1. Al2AuPd (P-3m1, No. 164), constrained to the PdAuIn2 lattice: hybrid DFT (HSE06) theoretical band gap 0.00 eV
2. Cl10CsLiSn4 (I422, No. 97): MACE-MPA-0 (machine-learned potential) E_f -1.30 eV/atom
3. ordered Hf0.5Zr0.5Ni2 (F-43m, No. 216): DFT (r2SCAN) average volume per atom 13.6 Å^3/atom
4. Al2Ba2O5 (P4/mmm, No. 123): TM average volume per atom 13.3 Å^3/atom